Simulation summary

- TaW3Se8 (Imm2), neutral Ta-on-W antisite (site 2 of 2), 24-atom cell, from the pure elements: rVV10 formation energy -0.75 eV
- tetragonal BeH2 (beryllium hydride) (#122), neutral O_i, 48-atom supercell, elemental reference states: HSE (remark: doubtful: it includes the strain energy of another functional's geometry) formation energy -4.04 eV
- tetragonal CaP2Ru2 (#139), neutral Vac_Ca, 25-atom supercell, elemental reference states: r²SCAN formation energy 3.21 eV
- trigonal Ag2GaMg6 (#164), neutral Ag_Mg (next to 4 Ag, 3 Ga and 7 Mg), 36-atom supercell, elemental reference states: r²SCAN formation energy 0.36 eV